We ran r2SCAN on Li2Ti3N4 (R-3m) and found that its average volume per atom is 9.1 Å3/atom.